crystal  symmetry  method  bulk modulus [GPa]
SrLi2InGe  I4mm, #107  PET-OMAD-S (machine-learned potential)  28
BeHg3Se2Te2  Pmm2  PET-MAD-S 1.6 (machine-learned potential)  47